DFT results

| crystal | symmetry | case | functional | energy of hydrolysis to HBr [eV per H₂O] |
|---|---|---|---|---|
| ordered Si3I3.5Br3.5 | No. 1 | anion: Br | r2SCAN+D4 | -1.25 |